Within r2SCAN+DMFT at 600 K, Sr2LaV2O7 (I4/mmm) (double counting: following, bands: r2scan, kelvin: 600) is found to have a relative change in resistivity for a tenfold reduction in the assumed scattering rate of 30 % and a paramagnetic DMFT electronic thermal conductivity at 600 K of 4.1 W m⁻¹ K⁻¹.
MnAg7 (Fm-3m) (u: 2.8, j: 0.76, double counting: fixed, bands: r2scan, kelvin: 600) was studied in r2SCAN+DMFT at 600 K with U = 2.8 eV, J = 0.76 eV and a fixed double counting, where its relative change in resistivity for a tenfold reduction in the assumed scattering rate equals 35 %, its paramagnetic PF (DMFT, 600 K) equals 78.7 μW/(cm K²) and its paramagnetic DMFT electronic thermal conductivity at 600 K equals 34.7 W m⁻¹ K⁻¹.
IrV2O6 (P42/mnm) (double counting: following, bands: r2scan, kelvin: 600) was studied in r2SCAN+DMFT at 600 K, where its relative change in resistivity for a tenfold reduction in the assumed scattering rate equals 32 % and its paramagnetic DMFT electronic thermal conductivity at 600 K equals 2.5 W m⁻¹ K⁻¹.
Within r2SCAN+DMFT at 600 K with a fixed double counting, CoPd2Cu (P-6m2) (double counting: fixed, bands: r2scan, kelvin: 600) is found to have a relative change in resistivity for a tenfold reduction in the assumed scattering rate of 18 %, a paramagnetic PF (DMFT, 600 K) of 8.1 μW/(cm K²) and a paramagnetic DMFT electronic thermal conductivity at 600 K of 24.6 W m⁻¹ K⁻¹.
Within r2SCAN+DMFT at 600 K with a fixed double counting, KFe2P2 (I4/mmm) (double counting: fixed, bands: r2scan, kelvin: 600) is found to have a relative change in resistivity for a tenfold reduction in the assumed scattering rate of 56 %.
KIr2O4 (P21/m) (double counting: fixed, bands: r2scan, kelvin: 600) was studied in r2SCAN+DMFT at 600 K with a fixed double counting, where its relative change in resistivity for a tenfold reduction in the assumed scattering rate equals 75 %.
MnPdCu6 (Fm-3m) (double counting: fixed, bands: r2scan, kelvin: 600) was studied in r2SCAN+DMFT at 600 K with a fixed double counting, where its relative change in resistivity for a tenfold reduction in the assumed scattering rate equals 26 % and its paramagnetic DMFT electronic thermal conductivity at 600 K equals 27.8 W m⁻¹ K⁻¹.
Mn3Fe3Si2 (R3m) was studied in r2SCAN+DMFT at 600 K with a fixed double counting, where its relative change in resistivity for a tenfold reduction in the assumed scattering rate equals 16 %, its paramagnetic PF (DMFT, 600 K) equals 0.5 μW/(cm K²) and its paramagnetic DMFT electronic thermal conductivity at 600 K equals 9.9 W m⁻¹ K⁻¹.